## MnTeMoO<sub>6</sub>, point defect V<sub>Mo</sub><sup>0</sup> in a sheet, calculated in a cell of 36 atoms
hybrid DFT (HSE06) results
remark: doubtful
ionization potential (IP): 7.1 eV

## Rb<sub>2</sub>PdF<sub>6</sub> (Fm-3m, cubic), (111) slab, slab thickness = 19.8 Å
DFT (r2SCAN) results
ionization potential (IP): 7.4 eV

## Sn<sub>5</sub>S<sub>6</sub> (C2/m, monoclinic), (010) slab, slab thickness = 16.9 Å
hybrid DFT (HSE06) results
ionization potential (IP): 5.2 eV

## Ge<sub>2</sub>ZrF<sub>8</sub> (C2/m, monoclinic), free-standing 2D crystal, 2L
r2SCAN+rVV10 results
ionization potential (IP): 7.3 eV